Relaxed structures from a DFT study of an adatom of Te on free-standing monolayer 2H-WSe2

They can include metastable forms and reference structures, such as a clean host or a free molecule. Learned potentials proposed many of the starting structures, and made any amorphous part.

A slab (Se72TeW36, charge +2), relaxed in r2SCAN+rVV10:
109
Lattice="19.7951 0 0 -9.8975 17.143 0 0 0 19" pbc="T T F"
Se 0 1.916 6.642
Se 3.298 1.918 6.642
Se 6.602 1.912 6.646
Se 9.901 1.906 6.648
Se 13.192 1.907 6.648
Se 16.494 1.912 6.648
Se 8.247 4.766 6.649
Se 11.548 4.768 6.645
Se 14.847 4.764 6.649
Se 6.598 7.624 6.65
Se 9.899 7.618 6.648
Se 13.194 7.619 6.649
Se -4.946 10.472 6.649
Se 8.244 10.473 6.649
Se -6.596 13.325 6.638
Se 3.295 13.333 6.65
Se 9.894 13.323 6.636
Se -4.933 16.186 6.636
Se 1.65 16.195 6.648
Se 8.231 16.189 6.635
Se -1.654 4.765 6.651
Se 1.65 4.765 6.659
Se 4.952 4.764 6.651
Se -3.297 7.624 6.65
Se 0.002 7.618 6.653
Se 3.296 7.62 6.653
Se -1.652 10.477 6.652
Se 1.65 10.48 6.652
Se 4.95 10.475 6.651
Se 11.548 10.479 6.652
Se -3.301 13.338 6.657
Se 0.003 13.332 6.65
Se 6.601 13.338 6.657
Se -8.247 16.196 6.691
Se -1.649 16.192 6.65
Se 4.947 16.191 6.65
W 3.358 0.026 8.31
W 6.596 0.008 8.315
W 9.897 0 8.316
W 13.197 0.001 8.316
W 16.496 0.006 8.315
W 19.737 0.022 8.31
W -1.647 2.86 8.316
W 1.648 2.854 8.327
W 4.948 2.857 8.315
W 8.252 2.859 8.315
W 11.546 2.867 8.315
W 14.843 2.858 8.315
W -3.301 5.721 8.318
W -0.006 5.713 8.322
W 3.305 5.715 8.322
W 6.598 5.721 8.318
W 9.898 5.712 8.316
W 13.197 5.714 8.316
W -1.647 8.571 8.32
W 1.649 8.578 8.32
W 4.946 8.57 8.32
W 8.251 8.569 8.317
W 11.546 8.574 8.316
W 14.844 8.568 8.317
W -6.588 11.431 8.316
W -3.303 11.43 8.319
W -0.003 11.428 8.319
W 3.303 11.429 8.319
W 6.599 11.43 8.318
W 9.888 11.43 8.316
W 11.544 14.236 8.31
W -4.964 14.291 8.32
W -1.642 14.286 8.318
W 1.649 14.293 8.318
W 4.941 14.285 8.318
W 8.265 14.293 8.319
Se -8.243 16.21 9.896
Se -0.007 1.909 9.996
Se 3.305 1.911 9.996
Se 6.603 1.912 9.984
Se 9.901 1.907 9.982
Se 13.192 1.908 9.983
Se 16.492 1.911 9.983
Se -1.657 4.763 9.987
Se 1.65 4.766 9.989
Se 4.955 4.761 9.986
Se 8.248 4.764 9.983
Se 11.548 4.767 9.986
Se 14.846 4.763 9.984
Se -3.3 7.623 9.987
Se 0.001 7.619 9.988
Se 3.297 7.621 9.988
Se 6.6 7.623 9.986
Se 9.9 7.617 9.984
Se 13.193 7.618 9.984
Se -4.947 10.472 9.987
Se -1.653 10.477 9.987
Se 1.65 10.482 9.988
Se 4.951 10.476 9.987
Se 8.245 10.473 9.986
Se 11.548 10.478 9.98
Se -6.602 13.326 9.994
Se -3.301 13.339 9.982
Se 0.003 13.333 9.987
Se 3.296 13.335 9.987
Se 6.602 13.34 9.98
Se 9.899 13.324 9.993
Se -4.936 16.193 9.994
Se -1.651 16.194 9.982
Se 1.65 16.196 9.986
Se 4.948 16.193 9.982
Se 8.235 16.193 9.994
Te -8.224 16.305 12.365

A slab (Se72TeW36, charge +1, net moment 1 μB), relaxed in r2SCAN+rVV10:
109
Lattice="19.7951 0 0 -9.8975 17.143 0 0 0 19" pbc="T T F"
Se -0.003 1.915 6.641
Se 3.302 1.92 6.638
Se 6.603 1.908 6.644
Se 9.902 1.906 6.646
Se 13.196 1.908 6.647
Se 16.496 1.908 6.649
Se -1.653 4.766 6.649
Se 4.951 4.764 6.648
Se 8.25 4.765 6.646
Se 11.55 4.766 6.645
Se 14.847 4.764 6.648
Se 6.597 7.62 6.647
Se 9.898 7.619 6.645
Se 13.197 7.62 6.647
Se -4.947 10.473 6.648
Se 4.946 10.475 6.648
Se 8.243 10.472 6.646
Se -6.595 13.327 6.639
Se 0 13.333 6.649
Se 3.297 13.334 6.648
Se 9.89 13.323 6.635
Se -4.934 16.187 6.635
Se -1.646 16.191 6.648
Se 1.651 16.192 6.648
Se 4.946 16.19 6.648
Se 8.233 16.19 6.634
Se 1.649 4.762 6.657
Se -3.297 7.621 6.651
Se 0 7.618 6.652
Se 3.296 7.619 6.65
Se -1.651 10.478 6.652
Se 1.649 10.478 6.651
Se 11.548 10.478 6.65
Se -3.301 13.335 6.656
Se 6.6 13.335 6.654
Se -8.247 16.193 6.689
W 3.354 0.03 8.307
W 6.599 0.003 8.311
W 9.9 0.001 8.313
W 13.197 0.003 8.314
W 19.742 0.021 8.307
W 1.65 2.85 8.321
W -1.647 2.863 8.315
W 4.952 2.858 8.311
W 8.252 2.859 8.311
W 11.548 2.862 8.312
W 14.845 2.859 8.314
W -3.301 5.717 8.316
W -0.004 5.713 8.319
W 3.303 5.715 8.317
W 6.6 5.716 8.313
W 9.9 5.714 8.312
W 13.198 5.716 8.313
W -4.95 8.571 8.315
W -1.648 8.573 8.318
W 1.648 8.574 8.317
W 4.948 8.57 8.315
W 8.249 8.57 8.313
W 11.546 8.572 8.313
W -6.591 11.43 8.314
W -3.303 11.428 8.318
W -0.001 11.43 8.317
W 3.3 11.43 8.316
W 6.597 11.425 8.314
W 9.889 11.429 8.312
W 11.541 14.234 8.308
W -4.959 14.291 8.317
W -1.646 14.288 8.316
W 1.649 14.288 8.316
W 4.944 14.287 8.315
W 8.26 14.293 8.314
W 6.597 17.141 8.313
Se -8.238 16.204 9.889
Se -0.007 1.909 9.99
Se 3.309 1.913 9.99
Se 6.605 1.909 9.979
Se 9.9 1.907 9.978
Se 13.196 1.908 9.98
Se 16.494 1.907 9.979
Se -1.655 4.764 9.984
Se 1.651 4.762 9.982
Se 4.954 4.762 9.98
Se 8.25 4.763 9.978
Se 11.549 4.765 9.98
Se 14.845 4.763 9.981
Se -3.3 7.621 9.983
Se 0 7.619 9.984
Se 3.298 7.62 9.983
Se 6.6 7.619 9.98
Se 9.898 7.618 9.979
Se 13.195 7.62 9.98
Se -4.948 10.473 9.984
Se -1.651 10.478 9.984
Se 1.65 10.479 9.983
Se 4.948 10.475 9.982
Se 8.244 10.472 9.98
Se 11.546 10.476 9.976
Se -6.6 13.326 9.989
Se -3.301 13.338 9.98
Se 0.001 13.334 9.984
Se 3.298 13.335 9.983
Se 6.602 13.336 9.976
Se 9.894 13.323 9.988
Se -4.936 16.194 9.988
Se -1.647 16.195 9.979
Se 1.651 16.194 9.981
Se 4.946 16.191 9.98
Se 8.236 16.192 9.989
Te -8.214 16.259 12.366

A slab (Se72TeW36), relaxed in r2SCAN+rVV10:
109
Lattice="19.7951 0 0 -9.8975 17.143 0 0 0 19" pbc="T T F"
Se -0.003 1.917 6.635
Se 3.303 1.917 6.636
Se 13.196 1.904 6.65
Se -1.65 4.766 6.65
Se 14.846 4.762 6.65
Se -6.588 13.324 6.636
Se 9.889 13.324 6.636
Se -4.936 16.187 6.636
Se 4.945 16.189 6.65
Se 8.235 16.187 6.635
Se 6.599 1.904 6.652
Se 9.898 1.904 6.65
Se 16.496 1.904 6.651
Se 1.65 4.761 6.656
Se 4.95 4.766 6.65
Se 8.248 4.762 6.65
Se 11.547 4.762 6.651
Se -3.298 7.619 6.653
Se 0.001 7.62 6.654
Se 3.299 7.62 6.654
Se 6.598 7.619 6.653
Se 9.898 7.618 6.65
Se 13.198 7.618 6.65
Se -4.945 10.473 6.65
Se -1.648 10.476 6.654
Se 1.65 10.476 6.656
Se 4.948 10.476 6.654
Se 8.245 10.473 6.65
Se 11.548 10.476 6.652
Se -3.299 13.333 6.656
Se 0.001 13.332 6.654
Se 3.299 13.332 6.654
Se 6.599 13.333 6.656
Se -8.247 16.19 6.683
Se -1.645 16.189 6.65
Se 1.65 16.189 6.653
W 3.344 0.025 8.304
W 9.898 0.001 8.317
W 13.197 0.001 8.316
W 19.751 0.025 8.303
W 1.65 2.847 8.314
W -1.644 2.861 8.313
W 4.944 2.861 8.314
W 8.25 2.858 8.315
W 11.548 2.856 8.316
W 14.845 2.858 8.314
W -3.3 5.714 8.316
W -0.002 5.715 8.318
W 3.302 5.715 8.318
W 6.6 5.714 8.317
W 9.898 5.714 8.316
W 13.198 5.714 8.316
W -4.949 8.57 8.317
W -1.648 8.572 8.319
W 1.65 8.57 8.32
W 4.948 8.572 8.319
W 8.249 8.57 8.317
W 11.548 8.569 8.315
W -6.591 11.43 8.314
W -3.299 11.425 8.318
W 0 11.429 8.32
W 3.301 11.429 8.32
W 6.599 11.425 8.318
W 9.892 11.43 8.313
W 11.548 14.234 8.304
W -4.957 14.29 8.314
W -1.647 14.287 8.318
W 1.65 14.284 8.319
W 4.947 14.287 8.318
W 8.257 14.291 8.314
W -3.297 17.136 8.314
W 6.597 17.136 8.313
Se -8.248 16.191 9.896
Se -0.005 1.906 9.985
Se 3.305 1.906 9.986
Se 6.598 1.904 9.977
Se 9.898 1.905 9.981
Se 13.197 1.905 9.981
Se 16.497 1.904 9.976
Se -1.651 4.762 9.982
Se 1.65 4.756 9.979
Se 4.951 4.762 9.983
Se 8.249 4.761 9.982
Se 11.548 4.761 9.98
Se 14.846 4.761 9.981
Se -3.299 7.618 9.982
Se 0 7.618 9.985
Se 3.3 7.618 9.985
Se 6.6 7.618 9.982
Se 9.899 7.618 9.981
Se 13.196 7.618 9.981
Se -4.948 10.474 9.983
Se -1.65 10.476 9.985
Se 1.65 10.476 9.984
Se 4.95 10.476 9.985
Se 8.249 10.474 9.983
Se 11.548 10.477 9.977
Se -6.599 13.328 9.986
Se -3.304 13.336 9.979
Se 0 13.334 9.985
Se 3.301 13.334 9.985
Se 6.604 13.336 9.978
Se 9.899 13.328 9.986
Se -4.944 16.194 9.986
Se -1.648 16.191 9.983
Se 1.65 16.191 9.982
Se 4.948 16.191 9.982
Se 8.244 16.194 9.985
Te -8.252 16.192 12.365

A slab (Se72TeW36, charge +1, net moment 1 μB), relaxed in HSE06:
109
Lattice="19.7233 0 0 -9.8616 17.0809 0 0 0 19" pbc="T T F"
Se -0.004 1.905 6.645
Se 3.289 1.911 6.641
Se 6.578 1.9 6.642
Se 9.864 1.897 6.643
Se 13.147 1.899 6.643
Se 16.435 1.9 6.648
Se -1.647 4.748 6.647
Se 4.932 4.747 6.648
Se 8.219 4.746 6.644
Se 11.506 4.746 6.643
Se 14.791 4.745 6.645
Se -3.286 7.592 6.648
Se 3.285 7.591 6.648
Se 6.574 7.592 6.646
Se 9.862 7.589 6.644
Se 13.148 7.59 6.646
Se -4.929 10.433 6.647
Se -1.645 10.437 6.65
Se 1.643 10.438 6.648
Se 4.93 10.436 6.646
Se 8.215 10.433 6.646
Se -6.572 13.277 6.644
Se 0 13.282 6.646
Se 3.285 13.283 6.645
Se 9.857 13.273 6.638
Se -4.917 16.126 6.638
Se -1.641 16.131 6.647
Se 1.644 16.131 6.644
Se 4.926 16.131 6.645
Se 8.204 16.131 6.635
Se 1.643 4.743 6.655
Se 0 7.589 6.65
Se 11.506 10.437 6.651
Se -3.289 13.284 6.655
Se 6.577 13.285 6.654
Se -8.217 16.132 6.694
W 3.342 0.027 8.307
W 6.576 0.003 8.307
W 9.864 0 8.307
W 13.147 0.002 8.307
W 19.671 0.018 8.309
W 1.643 2.841 8.318
W 4.935 2.847 8.308
W 8.221 2.847 8.306
W 11.505 2.849 8.306
W 14.789 2.847 8.307
W -1.644 2.854 8.311
W -0.004 5.69 8.314
W 3.289 5.694 8.313
W 6.576 5.696 8.308
W 9.863 5.692 8.307
W 13.148 5.693 8.308
W 16.434 5.694 8.31
W -1.643 8.54 8.312
W 1.643 8.541 8.312
W 4.93 8.538 8.31
W 8.22 8.537 8.308
W 11.504 8.537 8.309
W 14.791 8.537 8.31
W -6.565 11.384 8.312
W -3.291 11.384 8.313
W -0.001 11.386 8.311
W 3.288 11.387 8.31
W 6.574 11.382 8.309
W 9.854 11.386 8.31
W -4.939 14.238 8.316
W -1.64 14.233 8.311
W 1.642 14.234 8.309
W 4.925 14.234 8.309
W 8.231 14.241 8.311
W 11.498 14.182 8.312
W 6.571 17.078 8.308
Se -8.204 16.149 9.886
Se -0.01 1.905 9.983
Se 3.297 1.909 9.983
Se 6.582 1.901 9.972
Se 9.864 1.898 9.969
Se 13.146 1.899 9.97
Se 16.431 1.9 9.969
Se -1.65 4.748 9.976
Se 1.644 4.746 9.976
Se 4.936 4.745 9.971
Se 8.22 4.745 9.969
Se 11.506 4.745 9.971
Se 14.789 4.744 9.971
Se -3.288 7.591 9.973
Se 0 7.59 9.975
Se 3.287 7.592 9.975
Se 6.576 7.591 9.972
Se 9.862 7.587 9.972
Se 13.147 7.588 9.972
Se -4.929 10.43 9.977
Se -1.644 10.438 9.974
Se 1.645 10.439 9.973
Se 4.93 10.436 9.973
Se 8.214 10.431 9.973
Se 11.505 10.434 9.969
Se -6.572 13.272 9.983
Se -3.286 13.285 9.972
Se 0.002 13.284 9.974
Se 3.285 13.284 9.973
Se 6.575 13.286 9.966
Se 9.854 13.27 9.983
Se -4.914 16.133 9.982
Se -1.64 16.134 9.969
Se 1.644 16.133 9.971
Se 4.925 16.131 9.97
Se 8.2 16.132 9.982
Te -8.142 16.243 12.365

A slab (Se72TeW36), relaxed in HSE06:
109
Lattice="19.7233 0 0 -9.8616 17.0809 0 0 0 19" pbc="T T F"
Se -0.003 1.908 6.632
Se 3.29 1.907 6.632
Se 6.573 1.897 6.643
Se 9.861 1.897 6.638
Se 13.148 1.897 6.637
Se 16.437 1.897 6.643
Se -1.644 4.747 6.639
Se 1.643 4.742 6.647
Se 4.931 4.748 6.639
Se 8.218 4.745 6.637
Se 11.505 4.745 6.637
Se 14.793 4.745 6.637
Se -3.286 7.592 6.64
Se 0 7.591 6.641
Se 3.287 7.591 6.641
Se 6.574 7.592 6.64
Se 9.861 7.592 6.637
Se 13.149 7.592 6.637
Se -4.928 10.436 6.639
Se -1.643 10.439 6.641
Se 1.644 10.438 6.642
Se 4.931 10.439 6.641
Se 8.216 10.437 6.64
Se 11.506 10.44 6.643
Se -6.567 13.278 6.632
Se -3.289 13.286 6.646
Se 0 13.285 6.641
Se 3.288 13.285 6.641
Se 6.577 13.287 6.647
Se 9.855 13.278 6.632
Se -4.921 16.129 6.632
Se -1.641 16.131 6.64
Se 1.643 16.131 6.64
Se 4.928 16.131 6.64
Se 8.208 16.129 6.632
Se -8.218 16.132 6.679
W 3.328 0.023 8.3
W 9.862 0.001 8.301
W 13.148 0.001 8.301
W 19.683 0.023 8.299
W 1.643 2.838 8.305
W 8.219 2.847 8.3
W 11.505 2.846 8.299
W 14.791 2.848 8.299
W -1.64 2.851 8.302
W 4.926 2.852 8.302
W -3.288 5.693 8.3
W -0.003 5.694 8.303
W 3.29 5.695 8.303
W 6.575 5.693 8.301
W 9.861 5.694 8.299
W 13.149 5.694 8.299
W -4.932 8.54 8.3
W -1.643 8.541 8.302
W 1.644 8.539 8.303
W 4.93 8.541 8.302
W 8.219 8.54 8.301
W 11.505 8.539 8.3
W -6.568 11.389 8.302
W -3.287 11.384 8.303
W -0.001 11.387 8.303
W 3.288 11.388 8.303
W 6.575 11.384 8.304
W 9.856 11.389 8.302
W -4.939 14.238 8.305
W -1.641 14.236 8.303
W 1.644 14.233 8.302
W 4.929 14.236 8.304
W 8.226 14.239 8.305
W 11.506 14.187 8.3
W -3.286 17.074 8.302
W 6.572 17.075 8.302
Se -8.218 16.132 9.894
Se -0.006 1.902 9.973
Se 3.293 1.902 9.973
Se 6.575 1.898 9.96
Se 9.862 1.899 9.962
Se 13.148 1.899 9.962
Se 16.435 1.898 9.96
Se -1.646 4.747 9.965
Se 1.643 4.742 9.962
Se 4.933 4.747 9.965
Se 8.219 4.745 9.962
Se 11.505 4.745 9.96
Se 14.791 4.745 9.962
Se -3.288 7.591 9.962
Se 0 7.592 9.965
Se 3.287 7.592 9.965
Se 6.575 7.591 9.962
Se 9.862 7.59 9.962
Se 13.148 7.59 9.962
Se -4.929 10.435 9.965
Se -1.643 10.438 9.965
Se 1.644 10.438 9.964
Se 4.931 10.438 9.965
Se 8.217 10.435 9.965
Se 11.506 10.437 9.96
Se -6.573 13.278 9.973
Se -3.289 13.286 9.962
Se 0 13.285 9.965
Se 3.287 13.285 9.965
Se 6.577 13.287 9.963
Se 9.861 13.278 9.973
Se -4.924 16.134 9.973
Se -1.64 16.132 9.965
Se 1.643 16.132 9.962
Se 4.927 16.133 9.965
Se 8.211 16.135 9.973
Te -8.214 16.131 12.368

A slab (Se72TeW36, charge +2), relaxed in HSE06:
109
Lattice="19.7233 0 0 -9.8616 17.0809 0 0 0 19" pbc="T T F"
Se -0.002 1.902 6.647
Se 3.285 1.913 6.642
Se 6.581 1.902 6.642
Se 9.866 1.896 6.647
Se 13.146 1.901 6.647
Se 8.218 4.749 6.648
Se 11.51 4.748 6.644
Se 14.793 4.744 6.649
Se 6.576 7.594 6.647
Se 9.863 7.587 6.647
Se 13.148 7.591 6.649
Se 4.93 10.434 6.649
Se 8.214 10.435 6.648
Se -6.573 13.28 6.645
Se 3.282 13.285 6.648
Se 9.857 13.271 6.636
Se -4.917 16.123 6.64
Se 1.647 16.133 6.647
Se 4.927 16.13 6.649
Se 8.203 16.133 6.636
Se 16.438 1.902 6.651
Se -1.649 4.749 6.65
Se 1.644 4.744 6.659
Se 4.932 4.744 6.651
Se -3.283 7.594 6.651
Se 0 7.587 6.655
Se 3.283 7.593 6.651
Se -4.929 10.431 6.65
Se -1.647 10.439 6.654
Se 1.646 10.44 6.651
Se 11.51 10.438 6.653
Se -3.288 13.286 6.659
Se 0.001 13.28 6.651
Se 6.579 13.288 6.657
Se -8.214 16.135 6.693
Se -1.644 16.133 6.651
W 3.345 0.031 8.309
W 6.57 0.008 8.31
W 13.15 0.003 8.312
W 16.434 -0.001 8.312
W 19.672 0.013 8.311
W 1.64 2.841 8.324
W 4.935 2.839 8.31
W 8.222 2.848 8.309
W 14.79 2.844 8.312
W -1.638 2.854 8.314
W 11.504 2.854 8.311
W -3.291 5.697 8.315
W -0.004 5.687 8.319
W 3.291 5.697 8.317
W 6.573 5.699 8.312
W 9.866 5.689 8.311
W 13.151 5.694 8.312
W -1.64 8.541 8.318
W 1.641 8.544 8.317
W 4.932 8.535 8.314
W 8.222 8.539 8.312
W 11.502 8.54 8.312
W 14.793 8.535 8.315
W -6.563 11.388 8.315
W -3.295 11.387 8.318
W 0 11.383 8.316
W 3.292 11.389 8.314
W 6.571 11.383 8.313
W 9.857 11.386 8.313
W -4.94 14.235 8.322
W -1.637 14.234 8.316
W 1.64 14.238 8.314
W 4.924 14.232 8.312
W 8.238 14.244 8.314
W 11.493 14.185 8.311
W 0.003 17.077 8.312
Se -8.198 16.147 9.899
Se -0.008 1.897 9.99
Se 3.294 1.907 9.99
Se 6.583 1.903 9.978
Se 9.865 1.897 9.973
Se 13.145 1.901 9.976
Se 16.435 1.901 9.975
Se -1.651 4.747 9.982
Se 1.647 4.747 9.982
Se 4.936 4.741 9.975
Se 8.219 4.747 9.974
Se 11.509 4.747 9.979
Se 14.791 4.742 9.977
Se -3.285 7.593 9.981
Se 0.001 7.588 9.981
Se 3.286 7.594 9.981
Se 6.578 7.593 9.978
Se 9.863 7.586 9.976
Se 13.146 7.59 9.977
Se -4.931 10.43 9.982
Se -1.646 10.439 9.981
Se 1.648 10.441 9.981
Se 4.931 10.434 9.979
Se 8.214 10.435 9.977
Se 11.508 10.437 9.974
Se -6.58 13.278 9.989
Se -3.285 13.287 9.98
Se 0.003 13.282 9.981
Se 3.284 13.286 9.979
Se 6.58 13.289 9.97
Se 9.857 13.271 9.988
Se -4.918 16.132 9.99
Se -1.644 16.137 9.974
Se 1.647 16.135 9.978
Se 4.927 16.13 9.976
Se 8.203 16.134 9.988
Te -8.117 16.222 12.364

A slab (Se72TeW36, charge -1, net moment 1 μB), relaxed in r2SCAN+rVV10:
109
Lattice="19.7951 0 0 -9.8975 17.143 0 0 0 19" pbc="T T F"
Se 0 1.9 6.504
Se 3.296 1.902 6.507
Se 6.597 1.903 6.507
Se 9.897 1.903 6.508
Se 13.197 1.904 6.506
Se 16.496 1.904 6.501
Se -1.648 4.757 6.512
Se 1.647 4.759 6.51
Se 4.947 4.762 6.508
Se 8.247 4.762 6.508
Se 11.548 4.762 6.508
Se 14.848 4.763 6.507
Se -3.298 7.619 6.512
Se 0 7.618 6.512
Se 3.298 7.619 6.511
Se 6.597 7.62 6.508
Se 9.898 7.62 6.507
Se 13.199 7.62 6.51
Se -4.949 10.478 6.512
Se -1.649 10.476 6.513
Se 1.65 10.476 6.512
Se 4.949 10.479 6.51
Se 8.248 10.48 6.507
Se 11.55 10.477 6.506
Se -6.605 13.337 6.514
Se -3.301 13.332 6.512
Se 0.001 13.332 6.512
Se 3.303 13.334 6.512
Se 6.602 13.336 6.504
Se 9.899 13.338 6.499
Se -8.251 16.186 6.5
Se -4.949 16.187 6.506
Se -1.65 16.188 6.51
Se 1.649 16.188 6.507
Se 4.949 16.19 6.501
Se 8.255 16.186 6.494
W 18.145 2.847 8.172
W 1.646 2.853 8.172
W 4.947 2.856 8.17
W 8.247 2.856 8.171
W 11.547 2.856 8.171
W 14.848 2.857 8.169
W -3.299 5.712 8.174
W 0 5.713 8.175
W 3.297 5.712 8.174
W 6.597 5.715 8.172
W 9.898 5.715 8.171
W 13.198 5.713 8.172
W -4.948 8.572 8.175
W -1.649 8.57 8.177
W 1.649 8.571 8.176
W 4.949 8.573 8.174
W 8.248 8.573 8.17
W 11.547 8.573 8.172
W -3.299 11.428 8.177
W 0.001 11.428 8.177
W 3.3 11.428 8.175
W 6.6 11.433 8.172
W 9.901 11.435 8.164
W 13.194 11.428 8.175
W -4.95 14.287 8.175
W -1.65 14.284 8.175
W 1.651 14.286 8.174
W 4.957 14.29 8.172
W 8.257 14.288 8.171
W 11.534 14.293 8.178
W -6.603 17.136 8.165
W -3.301 17.141 8.171
W 0.001 17.141 8.172
W 3.299 17.141 8.169
W 6.604 17.139 8.155
W 9.9 17.134 8.17
Se -0.002 1.891 9.842
Se 3.296 1.897 9.834
Se 6.596 1.903 9.835
Se 9.898 1.904 9.836
Se 13.199 1.903 9.833
Se 16.497 1.893 9.836
Se -1.649 4.752 9.837
Se 1.648 4.755 9.839
Se 4.948 4.759 9.837
Se 8.248 4.761 9.835
Se 11.547 4.761 9.836
Se 14.848 4.758 9.838
Se -3.299 7.616 9.84
Se 0 7.616 9.841
Se 3.3 7.618 9.839
Se 6.6 7.621 9.837
Se 9.897 7.621 9.835
Se 13.195 7.619 9.837
Se -4.951 10.477 9.84
Se -1.649 10.476 9.841
Se 1.651 10.477 9.841
Se 4.953 10.48 9.838
Se 8.253 10.482 9.834
Se 11.542 10.481 9.837
Se -6.607 13.338 9.839
Se -3.302 13.334 9.84
Se 0.002 13.334 9.84
Se 3.307 13.337 9.837
Se 6.609 13.341 9.842
Se -4.955 16.192 9.837
Se -1.651 16.191 9.837
Se 1.653 16.191 9.838
Se 4.959 16.194 9.836
Se 9.889 13.342 9.855
Se -8.26 16.193 9.854
Se 8.269 16.178 9.861
Te 9.063 15.733 12.506

A slab (Se72TeW36, charge -1, net moment 3 μB), relaxed in r2SCAN+rVV10:
109
Lattice="19.7951 0 0 -9.8975 17.143 0 0 0 19" pbc="T T F"
Se 0.001 1.903 6.443
Se 3.301 1.906 6.437
Se 6.601 1.905 6.435
Se 9.9 1.904 6.437
Se 13.2 1.904 6.439
Se 16.498 1.905 6.442
Se -1.648 4.759 6.442
Se 1.651 4.761 6.44
Se 4.95 4.762 6.436
Se 8.251 4.762 6.437
Se 11.55 4.762 6.439
Se 14.848 4.761 6.441
Se -3.298 7.618 6.441
Se 0 7.618 6.44
Se 3.3 7.618 6.438
Se 6.601 7.619 6.438
Se 9.899 7.619 6.439
Se 13.199 7.618 6.441
Se -4.949 10.476 6.442
Se -1.649 10.475 6.44
Se 1.651 10.475 6.438
Se 4.951 10.476 6.439
Se 8.25 10.475 6.439
Se 11.549 10.475 6.442
Se -6.598 13.333 6.442
Se -3.298 13.332 6.44
Se 0.001 13.332 6.438
Se 3.302 13.332 6.439
Se 6.601 13.333 6.437
Se 9.899 13.333 6.447
Se -8.245 16.191 6.437
Se -4.946 16.188 6.437
Se -1.647 16.189 6.436
Se 1.652 16.19 6.438
Se 4.95 16.19 6.439
Se 8.251 16.19 6.448
W 0.011 -0.001 8.106
W 3.303 0.001 8.097
W 6.602 0 8.098
W 9.899 -0.001 8.099
W 13.197 -0.001 8.101
W 16.491 0.002 8.104
W -1.647 2.855 8.106
W 1.651 2.856 8.103
W 4.952 2.858 8.098
W 8.249 2.856 8.098
W 11.55 2.856 8.1
W 14.847 2.856 8.103
W -3.297 5.714 8.104
W 0.001 5.713 8.103
W 3.302 5.714 8.1
W 6.6 5.713 8.099
W 9.9 5.714 8.1
W 13.198 5.713 8.102
W -4.947 8.571 8.104
W -1.648 8.57 8.103
W 1.652 8.571 8.101
W 4.95 8.57 8.1
W 8.249 8.57 8.101
W 11.548 8.569 8.103
W -6.597 11.43 8.106
W -3.298 11.428 8.103
W 0.002 11.428 8.101
W 3.3 11.427 8.1
W 6.6 11.431 8.101
W 9.898 11.42 8.104
W -8.242 14.293 8.106
W -4.947 14.285 8.102
W -1.647 14.285 8.1
W 1.65 14.285 8.1
W 4.953 14.283 8.101
W 8.244 14.282 8.107
Se 0.004 1.905 9.769
Se 3.304 1.904 9.762
Se 6.601 1.904 9.761
Se 9.898 1.904 9.761
Se 13.197 1.903 9.764
Se 16.496 1.907 9.767
Se -1.647 4.761 9.766
Se 1.653 4.762 9.764
Se 4.951 4.761 9.762
Se 8.249 4.76 9.761
Se 11.548 4.761 9.763
Se 14.847 4.762 9.765
Se -3.297 7.619 9.766
Se 0.002 7.619 9.764
Se 3.301 7.618 9.763
Se 6.599 7.617 9.762
Se 9.898 7.617 9.764
Se 13.199 7.617 9.765
Se -4.947 10.476 9.766
Se -1.647 10.476 9.764
Se 1.652 10.476 9.763
Se 4.95 10.475 9.762
Se 8.246 10.472 9.766
Se 11.55 10.473 9.767
Se -6.594 13.334 9.769
Se -3.296 13.334 9.764
Se 0.002 13.333 9.763
Se 3.301 13.332 9.762
Se 6.597 13.331 9.769
Se 9.9 13.336 9.76
Se -8.236 16.196 9.768
Se -4.945 16.192 9.762
Se -1.648 16.19 9.762
Se 1.65 16.19 9.762
Se 4.946 16.188 9.766
Se 8.253 16.189 9.761
Te 9.221 14.834 12.565
